Relaxed structures from a DFT study of the etch step *Al + *OH + HI(g) → *Al-I + H2O(g) (HI turning OH into H2O) on amorphous Al2O3 with 7.2 OH per nm²

They can include metastable forms and reference structures, such as a clean host or a free molecule. Learned potentials proposed many of the starting structures, and made any amorphous part.

A slab (Al36H15IO61), relaxed in r2SCAN+rVV10 with the first 52 atoms held:
113
Lattice="10.3634 0 0 -0.0736 10.699 0 0 0 25" pbc="T T F"
H 0.559 4.656 6
H 9.607 0.713 6.199
H 5.632 10.403 6.731
O 0.467 5.129 6.829
O 9.748 10.666 6.761
H 9.216 6.821 7.071
O 5.081 10.394 7.52
H 5.85 3.325 7.611
H 1.074 0.032 7.696
O 8.667 6.339 7.703
O 9.895 2.857 7.856
O 7.309 9.059 7.923
O 7.394 1.112 8.008
O 5.21 2.731 8.013
O 2.407 3.369 8.13
Al 9.449 4.684 8.081
Al 1.776 5.05 8.104
O 2.843 6.349 8.106
Al 8.641 10.293 8.097
O 1.708 0.529 8.281
Al 1.059 2.227 8.485
Al 5.694 1.061 8.626
O 7.882 4.029 8.639
O 9.609 8.793 8.656
Al 8.473 2.212 8.85
Al 5.698 9.097 8.78
Al 8.071 7.672 8.858
O 3.776 9.044 9.201
Al 3.864 3.176 9.336
O 0.419 4.942 9.326
O 9.387 0.712 9.424
Al 3.141 7.388 9.432
O 4.031 1.361 9.509
O 6.329 7.542 9.528
Al 2.936 10.63 9.5
O 5.972 10.427 9.972
Al 6.879 4.149 10.114
O 0.801 2.328 10.245
O 5.134 4.168 10.174
Al 10.305 8.272 10.16
O 1.593 7.613 10.329
O 9.011 7.104 10.36
O 7.605 2.534 10.503
O 2.728 4.054 10.619
Al 0.226 0.58 10.739
O 4.096 6.629 10.674
Al 0.954 4.024 10.781
O 1.936 10.629 10.955
O 7.274 5.504 11.122
Al 5.875 6.843 11.183
O 9.971 9.604 11.252
Al 4.009 4.947 11.604
Al 5.891 10.127 11.643
Al 8.893 5.931 11.697
O 10.05 4.541 11.951
Al 8.021 1.819 12.089
Al 1.993 7.263 12.081
O 9.749 1.331 12.21
O 6.371 8.448 12.19
O 4.391 10.532 12.502
O 6.897 0.556 12.572
O 2.475 5.647 12.573
O 5.235 5.973 12.623
O 0.262 7.416 12.648
Al 2.553 10.394 12.69
O 4.517 3.565 12.765
Al 10.095 9.123 12.896
O 2.728 8.533 13.062
O 7.646 3.129 13.186
O 2.307 1.424 13.32
O 8.607 5.919 13.512
O 0.876 10.223 13.535
Al 0.397 1.203 13.714
Al 3.491 2.586 13.827
Al 6.014 3.324 13.779
Al 9.661 4.342 13.806
Al 7.058 8.498 13.867
O 8.812 8.598 13.952
Al 5.334 0.226 14.054
O 0.297 2.908 14.35
Al 2.26 5.354 14.323
Al 5.122 6.139 14.328
Al 9.955 7.03 14.42
O 5.07 1.908 14.493
O 0.535 5.505 14.522
H 1.248 3.248 14.664
O 2.612 3.732 14.788
O 6.499 7.133 14.807
O 6.618 9.982 14.78
O 9.388 0.913 14.914
O 6.041 4.707 14.912
O 3.487 6.57 14.875
Al 2.835 8.334 14.937
O 3.879 9.989 14.905
Al 7.63 5.61 15.085
O 0.962 8.035 15.153
O 8.657 4.136 15.362
Al 8.041 10.643 15.653
Al 9.172 2.498 15.872
H 3.851 10.078 15.876
O 8.86 6.737 15.952
H 0.797 8.405 16.031
H 8.575 7.605 16.33
O 7.599 1.544 16.362
O 2.983 8.644 16.678
O 8.5 9.377 16.756
H 7.025 1.742 17.102
H 10.012 6.152 17.156
O 10.122 2.403 17.287
H 2.776 7.955 17.311
H 0.245 3.15 17.637
H 8.961 9.606 17.565
I 0.837 5.861 18.284

A slab (Al36H15IO61), relaxed in r2SCAN+rVV10 with the first 52 atoms held:
113
Lattice="10.3634 0 0 -0.0736 10.699 0 0 0 25" pbc="T T F"
H 0.559 4.656 6
H 9.607 0.713 6.199
H 5.632 10.403 6.731
O 0.467 5.129 6.829
O 9.748 10.666 6.761
H 9.216 6.821 7.071
O 5.081 10.394 7.52
H 5.85 3.325 7.611
H 1.074 0.032 7.696
O 8.667 6.339 7.703
O 9.895 2.857 7.856
O 7.309 9.059 7.923
O 7.394 1.112 8.008
O 5.21 2.731 8.013
O 2.407 3.369 8.13
Al 9.449 4.684 8.081
Al 1.776 5.05 8.104
O 2.843 6.349 8.106
Al 8.641 10.293 8.097
O 1.708 0.529 8.281
Al 1.059 2.227 8.485
Al 5.694 1.061 8.626
O 7.882 4.029 8.639
O 9.609 8.793 8.656
Al 8.473 2.212 8.85
Al 5.698 9.097 8.78
Al 8.071 7.672 8.858
O 3.776 9.044 9.201
Al 3.864 3.176 9.336
O 0.419 4.942 9.326
O 9.387 0.712 9.424
Al 3.141 7.388 9.432
O 4.031 1.361 9.509
O 6.329 7.542 9.528
Al 2.936 10.63 9.5
O 5.972 10.427 9.972
Al 6.879 4.149 10.114
O 0.801 2.328 10.245
O 5.134 4.168 10.174
Al 10.305 8.272 10.16
O 1.593 7.613 10.329
O 9.011 7.104 10.36
O 7.605 2.534 10.503
O 2.728 4.054 10.619
Al 0.226 0.58 10.739
O 4.096 6.629 10.674
Al 0.954 4.024 10.781
O 1.936 10.629 10.955
O 7.274 5.504 11.122
Al 5.875 6.843 11.183
O 9.971 9.604 11.252
Al 4.009 4.947 11.604
Al 5.888 10.124 11.642
Al 8.894 5.931 11.697
O 10.052 4.542 11.953
Al 8.018 1.819 12.089
Al 1.991 7.263 12.081
O 9.746 1.331 12.209
O 6.369 8.448 12.19
O 4.389 10.53 12.498
O 6.89 0.557 12.576
O 2.475 5.646 12.573
O 5.235 5.973 12.623
O 0.259 7.414 12.646
Al 2.553 10.395 12.69
O 4.515 3.566 12.766
Al 10.097 9.121 12.896
O 2.726 8.533 13.061
O 7.641 3.127 13.187
O 2.305 1.427 13.32
O 8.607 5.919 13.513
O 0.875 10.226 13.536
Al 0.396 1.206 13.711
Al 3.49 2.587 13.828
Al 6.011 3.326 13.779
Al 9.667 4.346 13.809
Al 7.058 8.497 13.867
Al 5.34 0.229 14.045
O 8.812 8.6 13.954
Al 2.263 5.355 14.323
Al 5.121 6.141 14.328
O 0.299 2.91 14.353
Al 9.952 7.032 14.424
O 5.069 1.909 14.493
O 0.538 5.509 14.523
H 1.249 3.249 14.665
O 2.616 3.734 14.792
O 6.497 7.133 14.807
O 6.618 9.98 14.78
O 9.383 0.917 14.908
O 6.038 4.708 14.914
O 3.486 6.575 14.874
Al 2.833 8.339 14.938
O 3.879 9.993 14.898
Al 7.629 5.61 15.085
O 0.956 8.04 15.153
O 8.657 4.136 15.36
Al 8.042 10.642 15.647
Al 9.164 2.497 15.87
H 3.849 10.092 15.867
O 8.857 6.734 15.951
H 0.764 8.461 16.001
H 8.578 7.599 16.338
O 7.594 1.541 16.356
O 2.982 8.656 16.675
O 8.517 9.384 16.753
H 7.006 1.744 17.084
H 10.058 6.099 17.181
O 10.098 2.397 17.296
H 2.742 7.977 17.308
H 0.28 3.114 17.62
H 8.946 9.624 17.576
I 0.906 5.797 18.265

A slab (Al36H13IO60), relaxed in r2SCAN+rVV10 with the first 52 atoms held:
110
Lattice="10.3634 0 0 -0.0736 10.699 0 0 0 25" pbc="T T F"
H 0.559 4.656 6
H 9.607 0.713 6.199
H 5.632 10.403 6.731
O 0.467 5.129 6.829
O 9.748 10.666 6.761
H 9.216 6.821 7.071
O 5.081 10.394 7.52
H 5.85 3.325 7.611
H 1.074 0.032 7.696
O 8.667 6.339 7.703
O 9.895 2.857 7.856
O 7.309 9.059 7.923
O 7.394 1.112 8.008
O 5.21 2.731 8.013
O 2.407 3.369 8.13
Al 9.449 4.684 8.081
Al 1.776 5.05 8.104
O 2.843 6.349 8.106
Al 8.641 10.293 8.097
O 1.708 0.529 8.281
Al 1.059 2.227 8.485
Al 5.694 1.061 8.626
O 7.882 4.029 8.639
O 9.609 8.793 8.656
Al 8.473 2.212 8.85
Al 5.698 9.097 8.78
Al 8.071 7.672 8.858
O 3.776 9.044 9.201
Al 3.864 3.176 9.336
O 0.419 4.942 9.326
O 9.387 0.712 9.424
Al 3.141 7.388 9.432
O 4.031 1.361 9.509
O 6.329 7.542 9.528
Al 2.936 10.63 9.5
O 5.972 10.427 9.972
Al 6.879 4.149 10.114
O 0.801 2.328 10.245
O 5.134 4.168 10.174
Al 10.305 8.272 10.16
O 1.593 7.613 10.329
O 9.011 7.104 10.36
O 7.605 2.534 10.503
O 2.728 4.054 10.619
Al 0.226 0.58 10.739
O 4.096 6.629 10.674
Al 0.954 4.024 10.781
O 1.936 10.629 10.955
O 7.274 5.504 11.122
Al 5.875 6.843 11.183
O 9.971 9.604 11.252
Al 4.009 4.947 11.604
Al 5.888 10.119 11.643
Al 8.889 5.93 11.702
O 10.059 4.551 11.952
Al 8.015 1.818 12.092
Al 1.992 7.264 12.076
O 9.744 1.325 12.212
O 6.378 8.451 12.195
O 4.391 10.527 12.517
O 6.886 0.552 12.578
O 2.482 5.652 12.574
O 5.235 5.974 12.621
O 0.284 7.435 12.675
Al 2.551 10.41 12.679
O 4.52 3.566 12.77
Al 10.098 9.132 12.896
O 2.738 8.544 13.039
O 7.627 3.121 13.18
O 2.317 1.427 13.329
O 8.624 5.931 13.511
O 0.883 10.229 13.535
Al 0.395 1.209 13.719
Al 3.498 2.592 13.837
Al 6.014 3.334 13.791
Al 9.688 4.37 13.815
Al 7.078 8.511 13.878
Al 5.366 0.233 14.044
O 8.829 8.62 13.962
O 0.318 2.923 14.326
Al 2.278 5.363 14.323
Al 5.146 6.147 14.328
O 5.069 1.902 14.501
O 0.559 5.522 14.537
Al 9.973 7.049 14.462
H 1.253 3.254 14.656
O 2.642 3.75 14.801
O 6.505 7.148 14.804
O 6.633 9.996 14.792
O 9.391 0.936 14.923
O 6.056 4.72 14.917
O 3.505 6.602 14.861
Al 2.851 8.331 14.874
O 3.892 9.917 14.944
Al 7.655 5.634 15.102
O 1.03 8.05 15.197
O 8.665 4.138 15.34
Al 8.053 10.658 15.678
Al 9.165 2.516 15.881
O 8.874 6.749 15.936
H 3.893 10.087 15.906
H 0.913 8.218 16.147
O 7.608 1.562 16.385
H 8.593 7.591 16.355
O 8.504 9.406 16.785
H 7.058 1.743 17.147
O 10.143 2.458 17.278
H 0.288 3.2 17.598
H 9.036 9.623 17.553
I 3.031 8.538 17.661

A slab (Al36H13IO60), relaxed in r2SCAN+rVV10 with the first 52 atoms held:
110
Lattice="10.3634 0 0 -0.0736 10.699 0 0 0 25" pbc="T T F"
H 0.559 4.656 6
H 9.607 0.713 6.199
H 5.632 10.403 6.731
O 0.467 5.129 6.829
O 9.748 10.666 6.761
H 9.216 6.821 7.071
O 5.081 10.394 7.52
H 5.85 3.325 7.611
H 1.074 0.032 7.696
O 8.667 6.339 7.703
O 9.895 2.857 7.856
O 7.309 9.059 7.923
O 7.394 1.112 8.008
O 5.21 2.731 8.013
O 2.407 3.369 8.13
Al 9.449 4.684 8.081
Al 1.776 5.05 8.104
O 2.843 6.349 8.106
Al 8.641 10.293 8.097
O 1.708 0.529 8.281
Al 1.059 2.227 8.485
Al 5.694 1.061 8.626
O 7.882 4.029 8.639
O 9.609 8.793 8.656
Al 8.473 2.212 8.85
Al 5.698 9.097 8.78
Al 8.071 7.672 8.858
O 3.776 9.044 9.201
Al 3.864 3.176 9.336
O 0.419 4.942 9.326
O 9.387 0.712 9.424
Al 3.141 7.388 9.432
O 4.031 1.361 9.509
O 6.329 7.542 9.528
Al 2.936 10.63 9.5
O 5.972 10.427 9.972
Al 6.879 4.149 10.114
O 0.801 2.328 10.245
O 5.134 4.168 10.174
Al 10.305 8.272 10.16
O 1.593 7.613 10.329
O 9.011 7.104 10.36
O 7.605 2.534 10.503
O 2.728 4.054 10.619
Al 0.226 0.58 10.739
O 4.096 6.629 10.674
Al 0.954 4.024 10.781
O 1.936 10.629 10.955
O 7.274 5.504 11.122
Al 5.875 6.843 11.183
O 9.971 9.604 11.252
Al 4.009 4.947 11.604
Al 5.888 10.123 11.643
Al 8.891 5.935 11.703
O 10.056 4.546 11.956
Al 8.015 1.815 12.088
Al 1.984 7.267 12.084
O 9.748 1.334 12.207
O 6.37 8.448 12.191
O 4.387 10.532 12.504
O 6.897 0.547 12.573
O 2.473 5.648 12.567
O 5.235 5.969 12.62
O 0.263 7.424 12.665
Al 2.55 10.389 12.689
O 4.507 3.573 12.778
Al 10.089 9.125 12.898
O 2.734 8.528 13.066
O 7.628 3.114 13.188
O 2.3 1.426 13.308
O 8.61 5.925 13.513
O 0.877 10.223 13.531
Al 0.405 1.206 13.702
Al 3.485 2.58 13.824
Al 6.008 3.328 13.788
Al 9.683 4.369 13.811
Al 7.057 8.505 13.871
O 8.809 8.621 13.963
Al 5.327 0.226 14.055
Al 2.261 5.355 14.31
Al 5.128 6.137 14.324
O 0.288 2.907 14.372
O 5.059 1.908 14.497
O 0.545 5.519 14.531
Al 9.954 7.045 14.466
H 1.283 3.258 14.678
O 2.575 3.719 14.774
O 6.485 7.143 14.803
O 6.608 9.988 14.788
O 9.391 0.904 14.901
O 6.046 4.712 14.919
O 3.49 6.554 14.876
Al 2.844 8.327 14.938
O 3.861 9.996 14.91
Al 7.639 5.63 15.097
O 0.98 8.046 15.18
O 8.658 4.138 15.346
Al 8.035 10.648 15.652
Al 9.176 2.505 15.793
O 8.848 6.743 15.94
H 3.856 10.072 15.882
H 0.84 8.357 16.083
O 7.609 1.583 16.323
H 8.565 7.581 16.359
O 3.023 8.595 16.689
O 8.479 9.428 16.798
H 7.014 1.811 17.039
H 3.036 7.857 17.297
H 8.973 9.689 17.578
I 0.237 2.42 17.899

A slab (Al36H13IO60), relaxed in r2SCAN+rVV10 with the first 52 atoms held:
110
Lattice="10.3634 0 0 -0.0736 10.699 0 0 0 25" pbc="T T F"
H 0.559 4.656 6
H 9.607 0.713 6.199
H 5.632 10.403 6.731
O 0.467 5.129 6.829
O 9.748 10.666 6.761
H 9.216 6.821 7.071
O 5.081 10.394 7.52
H 5.85 3.325 7.611
H 1.074 0.032 7.696
O 8.667 6.339 7.703
O 9.895 2.857 7.856
O 7.309 9.059 7.923
O 7.394 1.112 8.008
O 5.21 2.731 8.013
O 2.407 3.369 8.13
Al 9.449 4.684 8.081
Al 1.776 5.05 8.104
O 2.843 6.349 8.106
Al 8.641 10.293 8.097
O 1.708 0.529 8.281
Al 1.059 2.227 8.485
Al 5.694 1.061 8.626
O 7.882 4.029 8.639
O 9.609 8.793 8.656
Al 8.473 2.212 8.85
Al 5.698 9.097 8.78
Al 8.071 7.672 8.858
O 3.776 9.044 9.201
Al 3.864 3.176 9.336
O 0.419 4.942 9.326
O 9.387 0.712 9.424
Al 3.141 7.388 9.432
O 4.031 1.361 9.509
O 6.329 7.542 9.528
Al 2.936 10.63 9.5
O 5.972 10.427 9.972
Al 6.879 4.149 10.114
O 0.801 2.328 10.245
O 5.134 4.168 10.174
Al 10.305 8.272 10.16
O 1.593 7.613 10.329
O 9.011 7.104 10.36
O 7.605 2.534 10.503
O 2.728 4.054 10.619
Al 0.226 0.58 10.739
O 4.096 6.629 10.674
Al 0.954 4.024 10.781
O 1.936 10.629 10.955
O 7.274 5.504 11.122
Al 5.875 6.843 11.183
O 9.971 9.604 11.252
Al 4.009 4.947 11.604
Al 5.881 10.116 11.641
Al 8.891 5.929 11.7
O 10.071 4.558 11.952
Al 7.998 1.814 12.092
Al 1.991 7.281 12.082
O 9.721 1.311 12.203
O 6.379 8.454 12.204
O 4.379 10.541 12.493
O 6.875 0.541 12.592
O 2.48 5.654 12.563
O 5.236 5.978 12.62
O 0.285 7.444 12.676
Al 2.544 10.398 12.689
O 4.482 3.607 12.811
Al 10.096 9.143 12.906
O 2.745 8.533 13.073
O 7.579 3.117 13.159
O 2.293 1.443 13.29
O 8.635 5.946 13.5
O 0.885 10.244 13.532
Al 0.371 1.229 13.715
Al 3.496 2.55 13.793
Al 6.002 3.337 13.813
Al 9.729 4.364 13.819
Al 7.085 8.524 13.886
Al 5.344 0.232 14.036
O 8.833 8.622 13.99
O 0.227 2.893 14.349
Al 2.274 5.396 14.295
Al 5.147 6.161 14.323
O 5.042 1.908 14.49
O 0.577 5.533 14.542
Al 9.967 7.054 14.463
O 2.585 3.716 14.808
O 6.509 7.154 14.802
O 6.617 10.002 14.814
O 9.404 0.856 14.948
H 1.627 3.343 14.852
O 6.034 4.727 14.927
O 3.503 6.556 14.88
Al 2.853 8.347 14.947
O 3.879 10.008 14.901
Al 7.652 5.62 15.069
O 0.994 8.056 15.199
O 8.659 4.167 15.309
Al 8.036 0.086 15.695
Al 9.255 2.548 15.759
O 8.882 6.686 15.931
H 3.89 10.084 15.873
H 0.824 8.413 16.082
O 7.53 1.742 16.189
H 8.606 7.44 16.48
O 3.08 8.617 16.684
H 7.033 1.981 16.972
O 10.133 2.475 17.233
H 2.999 7.916 17.329
H 10.338 3.267 17.728
I 8.488 9.49 17.815
